DFT results

At the r2SCAN+rVV10 level, (2,4-dimethylpentadienyl)(ethylcyclopentadienyl)ruthenium adsorbed on a full inhibitor layer of aniline (bound by aniline → C6H6N* + ½ H2; 1.9 per nm²) on bare Ru(0001) (1.57 nm² cell) (remark: not checked against measurements) shows a molecular adsorption energy (negative if bound) of -1.09 eV.

According to LAK on r2SCAN geometries, a Ga atom (bonded to 5 O; to 4 O without the defect; 2.36 Å from the defect) at an O vacancy holding two H (charge +2; as one H on metal and a hydroxyl; the missing O was bonded to 1 In, 1 Ga and 1 Zn; nearest metals Ga at 2.1 Å, Zn at 2.5 Å, In at 2.7 Å, Zn at 3.3 Å and Ga at 3.5 Å) in amorphous In-Ga-Zn-O (In:Ga:Zn = 1:3:6) (remark: such values missed their lab check; a learned potential made the glass) has a quadrupole coupling C_Q of ⁷¹Ga of 26.7 MHz.

At the r2SCAN+rVV10 level, bilayer WSi₂N₄ in the parallel AbBcBbA BcCaCcB configuration (site letters run upward, cations lowercase and anions uppercase, external field D/ε0 measured along the upward surface normal, nuclei fixed) (remark: not checked against measurements) shows an out-of-plane electronic polarizability per area over ε0 (slope of the potential step against the field) of 15.31 Å.

At the PBEsol level, Cu/Cu(111), single adatom at an A-type step with alternating Cu and Ta edge atoms (remark: the added element's arrangement is assumed) shows an energy at the step's foot relative to the terrace of -0.966 eV.

At the LAK ΔSCF on r2SCAN geometries level, an added Al atom (bonded to 4 O at 1.77 to 1.82 Å; 2.8 Å into the monoclinic HfO2(001) from the electrode's outer plane) at Al on Hf's site (2.8 Å into the monoclinic HfO2(001) from the electrode's outer plane) in a stack of monoclinic HfO₂(001) film with Ti₃AlC(001) top and bottom electrodes (remark: atoms' shifts narrowly missed their lab check; one small model of the interface; the stack's own moments are left out; the frozen core made Al's shifts 12% off in test molecules) shows a core-level Al 2p binding-energy shift (relative to the mean line inside the electrode without the defect) of 3.22 eV.

According to LAK on r2SCAN geometries, GaAs (F-43m) at a substitutional Mg doping level of 6.9×10²⁰ cm⁻³ (Ga-site dopant fraction x = 3.12%) (neutral dopants in a periodic supercell, undoped r2SCAN lattice parameters, without SOC) (remark: not checked against measurements) has an energy of the conduction valley at L relative to the band edge (undoped host) of 0.269 eV and a change on doping in the energy of the conduction valley at L relative to the band edge of 0.012 eV.

According to a collision-limit estimate on ωB97M(2)//PBE0-D3(BJ), the gas-phase reaction [GeMe2]2 → 2 GeMe2 (remark: not checked against measurements; a structure keeps a stray imaginary mode) has a log10 of an upper bound on the high-pressure rate constant in s⁻¹ (200 °C) of 1.9, a log10 of an upper bound on the high-pressure rate constant in s⁻¹ (300 °C) of 4.8 and a log10 of an upper bound on the high-pressure rate constant in s⁻¹ (400 °C) of 6.8.

According to r2SCAN+rVV10, one Co atom on free-standing monolayer 1T-PtSe2 with one Se vacancy in the upper face (at the transition state for passing through) has a deformation energy of the sheet of 1.92 eV.

According to r2SCAN on r2SCAN+rVV10 geometries, a surface Ga atom (bonded to 4 O, and to O of the adsorbate; 2.6 Å below the adsorbate-free surface's top heavy atom) beside intact adsorbed H2O on amorphous InGaZnO₄ bearing 6.9 OH groups per square nanometer (surface coverage 0.86 nm⁻²) (remark: one small patch, and a learned potential made the glass; the surface is metastable, as it has a lower form) has a Bader charge of Ga (ground state) of 1.95 e and a Bader charge of Ga (with the core hole, counting its charge) of 2.34 e.

At the PBEsol on r2SCAN geometries level, Ag migration by the vacancy mechanism in NiAl (space group Pm-3m) (on Ni's site, paired with a vacancy of Ni) (remark: not checked against measurements) shows a solute-vacancy binding energy (positive if they attract) of 0.07 eV.

According to rev-vdW-DF2, the band of the C-C stretch of CH bonded to two C and Hf (mixed with the bend of CH bonded to two C and Hf; the highest in wavenumber of 4 such; one mode per cell) at the reacting site after the step O-H* + Hf(MeCp)2Me(OMe) → O-Hf(MeCp)2(OMe)* + CH4 on hydroxylated α-Al2O3(0001), with 15.3 bridging OH per nm² (1.4 nm² cell) (remark: the product may have lower forms) has a mean length of the stretching bonds of 1.419 Å.

At the r2SCAN ΔSCF level, a F–N defect pair (F_{O}–N_{O}) in baddeleyite-type hafnium oxide (charge 0, on the O site with 3 Hf at 2.04 to 2.14 Å and the O site with 4 Hf at 2.14 to 2.25 Å, atom: Hf with 5 O at 2.05 to 2.23 Å, 1 N at 2.11 Å and 1 F at 2.31 Å, 2.1 Å from the defect) (remark: such values missed their lab check, which had only other elements; the frozen core may make Hf's shifts 10 to 20% too large) shows a core-level Hf 4f binding-energy shift (relative to the perfect crystal) of -0.22 eV, an initial-state part of the Hf 4f shift (relative to the perfect crystal) of -0.12 eV and a final-state (screening) part of the Hf 4f shift (relative to the perfect crystal) of -0.10 eV.

According to HSE06, F migration by the interstitial mechanism in diamond-cubic Ge (space group Fd-3m) (path: the lowest for long-range travel, charge -1) (remark: the same calculation in r2SCAN missed its lab check) has a migration volume (positive if pressure raises the barrier) of 2.7 Å³, a slope of the migration barrier with tensile biaxial strain in the (001) plane of -16 meV/%, a slope of the migration barrier with tensile strain under uniaxial stress along [110] (minimum over orientations) of -39 meV/% and a slope of the migration barrier with tensile strain under uniaxial stress along [110] (maximum over orientations) of 23 meV/%.

At the r2SCAN+rVV10 level, the reaction N-H* + GaMe3 → N-GaMe2* + CH4 (first ligand exchange) on GaN(101̄0) surface terminated by one NH₂ per top-layer Ga and one H per top-layer N (0.99 nm² surface cell) (remark: not checked against measurements) shows an adsorption energy before reaction (negative if bound) of -1.18 eV, a reaction energy (from the separated reactants to the separated products) of -1.36 eV, a reaction energy (from the separated reactants to the separated products, at the best site found) of -1.82 eV, a reaction energy (from the separated reactants to the adsorbed products, before desorption) of -1.56 eV and a desorption energy of the gaseous product of 0.20 eV.

At the r2SCAN+rVV10 level, Y adatom on free-standing monolayer 2H-MoSe₂ (remark: such values missed their lab check) shows a transition level above valence band (+2/+1) of 0.10 eV, a transition level below conduction band (+2/+1) of 1.47 eV and a transition level relative to the vacuum level (+2/+1) of -5.48 eV.

At the CCSD(T)//ωB97X-D3(BJ) level, the gas-phase reaction e + MoH → H⁺ + Mo + 2e (remark: not checked against measurements) shows a thermochemical threshold energy at 0 K of 15.92 eV.

According to LAK on r2SCAN geometries, an O atom (bonded to 3 Ga; 2.44 Å from the defect) at interstitial H (charge -1; as a hydroxyl; nearest metals Ga at 2.5 Å, Ga at 2.6 Å, Ga at 2.6 Å, Ga at 2.7 Å and Ga at 3.0 Å) in amorphous form of Ga₂O₃ (remark: such values missed their lab check; a learned potential made the glass; metals trap two of the electrons, and in HSE06 such forms are almost never as stable as charge +1) has a quadrupole coupling C_Q of ¹⁷O of 4.55 MHz.

At the DD-PBE0 on HSE06 geometries level, N on Al's site in wurtzite AlN (space group P63mc) (charge +3, spin 1/2, about Cs symmetry, nucleus: Al with 4 N at 1.88 to 1.90 Å, 4.6 Å from the atom with the most spin, mean of 2 alike) shows a quadrupole coupling eQVzz/h of ²⁷Al of 2.01 MHz and a net spin on the atom (in its Voronoi cell) of 0.004 electrons.

At the r2SCAN level, an In atom (bonded to 5 O; 3.86 Å from the defect) at interstitial H (charge +1; as a hydroxyl; nearest metals In at 2.6 Å, In at 2.7 Å, Ga at 2.9 Å, In at 3.0 Å and Ga at 3.1 Å) in amorphous In-Ga-Zn-O (In:Ga:Zn = 3:1:2) (remark: such values missed their lab check, which had only other elements; a learned potential made the glass) shows a quadrupole coupling C_Q of ¹¹⁵In of -138 MHz and a field-gradient asymmetry η of 0.28.

At the optB88-vdW on rev-vdW-DF2 geometries level, an ordered monolayer of the silanetriol C11H26O3Si (O-H* + R-Si(OH)3 → O-Si(OH)2R* + H2O, R = undecyl) on β-Si₃N₄(0001) (6.0 OH/nm², 6.0 NH/nm²) (remark: not checked against measurements; the silanes aren't cross-linked; a small difference, which magnifies errors) shows a reaction energy per added molecule (on going from 2.00 to 4.00 per nm², negative if favourable) of -1.1 eV.

At the harmonic transition-state theory on r2SCAN+rVV10//rev-vdW-DF2 level, loss of a C atom from CCCCC* to the Si-terminated TaSi₂(101̄2) surface, leaving CCCC* + C* (remark: the same calculation in rev-vdW-DF2 missed its lab check on barriers; the surface itself rearranges) shows a log10 of the forward rate constant in s⁻¹ (200 °C) of -1.0, a log10 of the forward rate constant in s⁻¹ (300 °C) of 1.5, a log10 of the forward rate constant in s⁻¹ (400 °C) of 3.2 and a log10 of the backward rate constant in s⁻¹ (300 °C, per site at unit coverages) of -2.8.

According to r2SCAN+rVV10, an unsupported 8-cation-layer (111) slab cleaved from ferroelectric o-Hf₀.₅Zr₀.₅O₂ (Pca21) (polar axis c, Hf and Zr in alternate planes, in-plane lattice relaxed, with areas as cut, bare) (remark: not checked against measurements) has a mean cation Bader charge in cation layer 1 (counted from the polarization's positive face) of 2.64 e, a mean cation Bader charge in cation layer 2 (counted from the polarization's positive face) of 2.67 e, a mean cation Bader charge in cation layer 3 (counted from the polarization's positive face) of 2.67 e, a mean cation Bader charge in cation layer 4 (counted from the polarization's positive face) of 2.67 e, a mean cation Bader charge in cation layer 5 (counted from the polarization's positive face) of 2.67 e and a mean cation Bader charge in cation layer 6 (counted from the polarization's positive face) of 2.67 e.

According to r2SCAN+rVV10, vacancy-compensated Ba-doped Pca2₁ HfO₂, Ba on 3.12% of cation sites and vacancies on 1.56% of O sites ((001) thin film under -3% epitaxial strain, equal biaxial, one Hf₃₁BaO₆₃ SQS supercell, single-domain, Cartesian 1 along the longest lattice vector of the polar cell, 3 along +P with fluorite as the zero of polarization) (remark: not checked against measurements) has an elastic constant C44 of 101 GPa, an elastic constant C55 of 108 GPa and an elastic constant C66 of 152 GPa.

According to PBEsol on rescaled r2SCAN geometries, a freestanding [110]-oriented nanowire, 0.78 nm in diameter, of silver (space group Fm3̄m, cubic) (8-atom repeat unit, axial transport at 300 K) (remark: not checked against measurements) has a ballistic conductance (Fermi level shifted by -0.2 eV) of 5.98 G₀, a ballistic conductance (Fermi level shifted by -0.1 eV) of 6.00 G₀, a ballistic conductance (Fermi level shifted by +0.1 eV) of 5.68 G₀ and a ballistic conductance (Fermi level shifted by +0.2 eV) of 5.07 G₀.

At the RPBE//PBE0-D3(BJ) level, the gas-phase reaction Al(CH3CH(CH2)CH3)F2 → AlF2 + CH3CH(CH2)CH3 (remark: not checked against measurements) shows a reaction enthalpy at 298 K of 286.3 kJ/mol.

At the r2SCAN on r2SCAN+rVV10 geometries level, a Si atom (in Cl2HSi; bonded to H and 2 Cl, and to Si of the surface) of reacted SiHCl3 (split into Cl2HSi (on Si) and Cl (on Si)) on p(2×2) asymmetric-dimer reconstruction of clean Si(100) (surface coverage 0.85 nm⁻²) (remark: other products may be lower) shows a Bader charge of Si (ground state) of 1.84 e, a Bader charge of Si (with the core hole, counting its charge) of 1.19 e and an adsorbate's gain of Bader electrons with the core hole (which overstates the charge transfer) of 0.62.

At the LAK on r2SCAN geometries level, 4H-SiC (P63mc) doped with 3.8×10²⁰ cm⁻³ As (0.781% of the Si sublattice) (periodically repeated neutral dopants, k site coordinated by 4 C, r2SCAN lattice constants of the pristine host, site symmetry 3m, no SOC) (remark: the same calculation in HSE06 missed its lab check; another form is close in energy, and other methods may prefer it) shows an optical effective mass along c (undoped host with as many electrons in rigid bands) of 0.460 m_e and an optical effective mass perpendicular to c (undoped host with as many electrons in rigid bands) of 0.405 m_e.

At the r2SCAN-D4/SMD//B3LYP-D4 with 12 explicit outer waters level, the aqueous equilibrium [Zn(H2O)6]²⁺ + C3H6NO3⁻ ⇌ [Zn(C3H6NO3)(H2O)4]⁺ + 2 H2O (ligand, in any protonation state: L-serinate) (remark: the same calculation in ωB97M-V/SMD missed its lab check; the method's mean absolute error on like measurements is 1.9 log units) shows a log10 of the binding constant at 25 °C of 7.9.

According to ωB97M-V//ωB97X-D3(BJ), the product complex (PC) for the abstraction TiI₄(g) + SiH₃(g) → TiI₃(g) + SiH₃I(g) (in the doublet electronic state) (remark: not checked against measurements) has an enthalpy at 298 K relative to the separated reactants of -168.7 kJ/mol.

According to transition-state theory on ωB97M-V//r2SCAN+rVV10, the reaction [C4H12NSi]* + Mo(cht)(CO)3 → [C4H12NSi]Mo(cht)(CO)2* + CO (Mo(cht)(CO)3 = tricarbonyl(cycloheptatriene)molybdenum) at a full inhibitor layer of bis(dimethylamino)dimethylsilane (bound by SiMe2(NMe2)2 + H* → SiC4H12N* + C2H7N; 2.1 per nm²), less one molecule per cell, on amorphous SiO2 with 4.1 OH per nm² (1.45 nm² cell, gas at 10 Pa) (remark: not checked against measurements; a lower path may exist; from a constrained structure, not a true saddle; one patch of a glass that a learned potential made; the constraint may raise the top; the reference layer relaxed to a lower form; the slab has a lower form; with estimated vibrations) has a log10 of the net rate per site in s⁻¹, ignoring competing reactions (150 °C) of -13.5, a log10 of the net rate per site in s⁻¹, ignoring competing reactions (250 °C) of -11.2 and a log10 of the net rate per site in s⁻¹, ignoring competing reactions (350 °C) of -9.6.

At the rev-vdW-DF2//r2SCAN+rVV10 level, the ligand transfer F* + Al(CH3)3 → CH3* + AlF(CH3)2, which hands CH3 to a top Al atom (originally bonded to 5 F) on (112̄0) facet of α-AlF₃ (1.39 nm² surface cell) (remark: not checked against measurements) shows an adsorption energy before reaction (negative if bound) of -1.71 eV, a reaction energy (from the separated reactants to the separated products) of -0.35 eV, a reaction energy (from the separated reactants to the adsorbed products, before desorption) of -1.91 eV and a desorption energy of the gaseous product of 1.56 eV.

At the LAK on r2SCAN geometries level, a Ga atom (neighbours O at 1.80, 1.83 and 1.84 Å; nearest metal Zn at 2.88 Å; 1.89 Å from the defect) at an O vacancy (charge +1; the missing O was bonded to 2 Ga and 1 Zn; nearest metals Ga at 1.6 Å, Ga at 1.9 Å, Zn at 2.2 Å, Zn at 3.0 Å and Zn at 3.4 Å) in non-crystalline Ga-Zn oxide of metal composition Ga:Zn = 1:5 (remark: a learned potential made the glass; the structure isn't a minimum in HSE06; this form is never the stable one in HSE06) shows a net s spin on the atom (in its PAW sphere) of 0.013 electrons, a net p spin on the atom (in its PAW sphere) of 0.035 electrons and a net d spin on the atom (in its PAW sphere) of 0.013 electrons.